Computed values

Y2IrSi (#38), (001)-oriented surface by RPBE -> adsorption energy of O by RPBE -1.928 eV
ordered InSb0.5P0.5 (#122) by RPBE (remark: relaxed again to a volume 8% larger than its try's) -> adsorption energy of O by RPBE 0.61 eV, adsorption energy of CO by RPBE -0.04 eV, adsorption energy of O less that of CO by RPBE 0.65 eV
ScTaRu2 (#225), (110)-oriented surface by RPBE -> adsorption energy of O by RPBE -1.89 eV
DyScTe (#129), (100)-oriented surface, slab: large by RPBE -> adsorption energy of O by RPBE -3.53 eV
Mg2Rh3Si (Cmmm), (010) surface by RPBE -> adsorption energy of O by RPBE -0.21 eV, adsorption energy of CO by RPBE -1.95 eV, adsorption energy of O less that of CO by RPBE 1.741 eV
ordered Hf0.75Zr0.25C (#221), (100)-oriented surface, slab: large by RPBE -> adsorption energy of O by RPBE 0.05 eV
ScCoC2 (#129), (111)-oriented surface by RPBE -> adsorption energy of O by RPBE -0.853 eV
TaNi3 (Pmmn), (100) surface, slab: large by RPBE -> adsorption energy of O by RPBE -0.95 eV
LuIrSi (Pnma), (210) surface, slab: large by RPBE -> adsorption energy of O by RPBE -2.262 eV
Li7Mo12S16 (P1), (001) surface by RPBE -> adsorption energy of O by RPBE 0.64 eV, adsorption energy of C by RPBE 3.62 eV, adsorption energy of C less that of O by RPBE 2.982 eV
HfZrC2 (P4/mmm) by RPBE -> adsorption energy of O by RPBE 0.00 eV
B20 CoSi (#198) by RPBE (remark: −0.47 eV on another face) -> adsorption energy of O by RPBE -0.04 eV
NbW2B4 (#71), (001)-oriented surface, slab: large by RPBE -> adsorption energy of O by RPBE -1.40 eV
CuAsTe (#62), (100)-oriented surface by RPBE (remark: relaxed again to a volume 9% larger than its try's) -> adsorption energy of O by RPBE 1.53 eV, adsorption energy of CO by RPBE -0.49 eV, adsorption energy of O less that of CO by RPBE 2.02 eV
Cr5Si (#164), (01-12)-oriented surface by RPBE -> adsorption energy of O by RPBE -1.64 eV
YNi6Ge4 (#187), (0001)-oriented surface, slab: large by RPBE -> adsorption energy of O by RPBE -0.80 eV